tetragonal Be2GeTiP4 in I-4, no. 82
functional: MACE-MPA-0 (machine-learned potential)
K0: 72 GPa